crystal & space group & method & result \\
\hline
MoTa2Si2 & P4/mbm & r²SCAN & Im ε_inter at ħω = 3 eV 18; Im ε_inter at ħω = 5 eV 9.9 \\
Mg2Ag3In & Cmmm & r²SCAN & Im ε_inter at ħω = 0.5 eV 52; Im ε_inter at ħω = 0.75 eV 22; Im ε_inter at ħω = 1 eV 18; Im ε_inter at ħω = 1.25 eV 16; Im ε_inter at ħω = 1.5 eV 20; Im ε_inter at ħω = 2 eV 25 \\
Al2ZnTi5 & I4/mmm & r²SCAN & Im ε_inter at ħω = 3 eV 15; Im ε_inter at ħω = 5 eV 7.0 \\
IrRuTiHf & F-43m & r²SCAN & Im ε_inter at ħω = 3 eV 21; Im ε_inter at ħω = 5 eV 14 \\
FeMn2Ta3 & P4/mmm & r²SCAN & Im ε_inter at ħω = 0.5 eV 28; Im ε_inter at ħω = 0.75 eV 16; Im ε_inter at ħω = 1 eV 18; Im ε_inter at ħω = 1.25 eV 24; Im ε_inter at ħω = 1.5 eV 29; Im ε_inter at ħω = 2 eV 31 \\
Ti2FeCo & P4/mmm & r²SCAN & Im ε_inter at ħω = 3 eV 24; Im ε_inter at ħω = 5 eV 10 \\
In7MgSr2 & P-4m2 & r²SCAN & Im ε_inter at ħω = 3 eV 17; Im ε_inter at ħω = 5 eV 3.4 \\
Sn3CaS4 & Cmmm & r²SCAN & Im ε_inter at ħω = 0.5 eV 4.7; Im ε_inter at ħω = 0.75 eV 4.9; Im ε_inter at ħω = 1 eV 5.4; Im ε_inter at ħω = 1.25 eV 6.6; Im ε_inter at ħω = 1.5 eV 8.7; Im ε_inter at ħω = 2 eV 11 \\
AlZn2Ag3 & Cmmm & r²SCAN & Im ε_inter at ħω = 0.5 eV 74; Im ε_inter at ħω = 0.75 eV 17; Im ε_inter at ħω = 1 eV 6.0; Im ε_inter at ħω = 1.25 eV 4.3; Im ε_inter at ħω = 1.5 eV 8.9; Im ε_inter at ħω = 2 eV 19 \\
Ca2PtAu3Al4 & P-4m2 & r²SCAN & Im ε_inter at ħω = 0.5 eV 72; Im ε_inter at ħω = 0.75 eV 87; Im ε_inter at ħω = 1 eV 45; Im ε_inter at ħω = 1.25 eV 25; Im ε_inter at ħω = 1.5 eV 21; Im ε_inter at ħω = 2 eV 12 \\
Ti3AlN4 & Pm-3m & r²SCAN & Im ε_inter at ħω = 3 eV 2.9; Im ε_inter at ħω = 5 eV 7.3 \\
Zn2Cu4Sc & I4/mmm & r²SCAN & Im ε_inter at ħω = 3 eV 13; Im ε_inter at ħω = 5 eV 5.5 \\
Zn10Ag6Pd & P-31m & r²SCAN & Im ε_inter at ħω = 3 eV 10; Im ε_inter at ħω = 5 eV 3.1 \\
Al4IrSr & Cmcm & r²SCAN & Im ε_inter at ħω = 0.5 eV 72; Im ε_inter at ħω = 0.75 eV 60; Im ε_inter at ħω = 1 eV 44; Im ε_inter at ħω = 1.25 eV 34; Im ε_inter at ħω = 1.5 eV 24; Im ε_inter at ħω = 2 eV 14 \\
AuZrHf & P4/mmm & r²SCAN & Im ε_inter at ħω = 3 eV 18; Im ε_inter at ħω = 5 eV 9.1 \\
La2InAl & Imm2 & r²SCAN & Im ε_inter at ħω = 3 eV 11; Im ε_inter at ħω = 5 eV 7.9 \\
AgLa2O4 & I4/mmm & r²SCAN & Im ε_inter at ħω = 3 eV 0.36; Im ε_inter at ħω = 5 eV 1.6 \\
InCuPoSe & I212121 & r2SCAN+rVV10 & Im ε_inter at ħω = 0.5 eV 4.2; Im ε_inter at ħω = 0.75 eV 4.0; Im ε_inter at ħω = 1 eV 4.4; Im ε_inter at ħω = 1.25 eV 7.2; Im ε_inter at ħω = 1.5 eV 12; Im ε_inter at ħω = 2 eV 8.3 \\
Y2TiRh4Ge3 & P-4m2 & r²SCAN & Im ε_inter at ħω = 3 eV 16; Im ε_inter at ħω = 5 eV 7.8 \\
PdCaP & P-6m2 & r²SCAN & Im ε_inter at ħω = 0.5 eV 4.4; Im ε_inter at ħω = 0.75 eV 8.4; Im ε_inter at ħω = 1 eV 20; Im ε_inter at ħω = 1.25 eV 5.2; Im ε_inter at ħω = 1.5 eV 3.8; Im ε_inter at ħω = 2 eV 9.8 \\
YNiP2 & P4/nmm & r²SCAN & Im ε_inter at ħω = 0.5 eV 104; Im ε_inter at ħω = 0.75 eV 67; Im ε_inter at ħω = 1 eV 40; Im ε_inter at ħω = 1.25 eV 21; Im ε_inter at ħω = 1.5 eV 14; Im ε_inter at ħω = 2 eV 14 \\
ThCu2Ge2 & I4/mmm & r²SCAN & Im ε_inter at ħω = 0.5 eV 28; Im ε_inter at ħω = 0.75 eV 27; Im ε_inter at ħω = 1 eV 30; Im ε_inter at ħω = 1.25 eV 28; Im ε_inter at ħω = 1.5 eV 23; Im ε_inter at ħω = 2 eV 20 \\
Cu2Cd Laves phase & P63/mmc & r²SCAN & Im ε_inter at ħω = 0.5 eV 98; Im ε_inter at ħω = 0.75 eV 46; Im ε_inter at ħω = 1 eV 43; Im ε_inter at ħω = 1.25 eV 31; Im ε_inter at ħω = 1.5 eV 14; Im ε_inter at ħω = 2 eV 8.1 \\
Y4LaS5 & Immm & r²SCAN & Im ε_inter at ħω = 3 eV 1.3; Im ε_inter at ħω = 5 eV 3.2 \\
SnZn2Ir4Zr & P4/mmm & r²SCAN & Im ε_inter at ħω = 3 eV 18; Im ε_inter at ħω = 5 eV 11 \\
InTlMg2 & R-3m & r²SCAN & Im ε_inter at ħω = 3 eV 8.6; Im ε_inter at ħω = 5 eV 1.5 \\
SnIn3Mg3 & P63/m & r²SCAN & Im ε_inter at ħω = 0.5 eV 264; Im ε_inter at ħω = 0.75 eV 155; Im ε_inter at ħω = 1 eV 93; Im ε_inter at ħω = 1.25 eV 56; Im ε_inter at ħω = 1.5 eV 35; Im ε_inter at ħω = 2 eV 14 \\
ZnPt3Ca3 & Cmcm & r²SCAN & Im ε_inter at ħω = 3 eV 8.9; Im ε_inter at ħω = 5 eV 6.0 \\
Hf2Pd2Au2InAl & P-4m2 & r²SCAN & Im ε_inter at ħω = 3 eV 10; Im ε_inter at ħω = 5 eV 11 \\
Pt2Sr3P3 & Cmcm & r²SCAN & Im ε_inter at ħω = 0.5 eV 5.2; Im ε_inter at ħω = 0.75 eV 11; Im ε_inter at ħω = 1 eV 11; Im ε_inter at ħω = 1.25 eV 11; Im ε_inter at ħω = 1.5 eV 12; Im ε_inter at ħω = 2 eV 8.1 \\
Th2Au3Zn & Imm2 & r²SCAN & Im ε_inter at ħω = 0.5 eV 78; Im ε_inter at ħω = 0.75 eV 49; Im ε_inter at ħω = 1 eV 37; Im ε_inter at ħω = 1.25 eV 31; Im ε_inter at ħω = 1.5 eV 27; Im ε_inter at ħω = 2 eV 21 \\
Ni3Rh2 & I4/mmm & r²SCAN & Im ε_inter at ħω = 3 eV 13; Im ε_inter at ħω = 5 eV 4.7 \\